With DFT-PBEsol, we obtain for Sr$_2$MnCdO$_2$Se$_2$ [Cm] an E$_f$ of -1.69 eV atom⁻¹. Calculations on Nb$_2$V$_2$CN$_3$ [P2/m] with DFT-r2SCAN yield an E$_f$ of -1.05 eV atom⁻¹.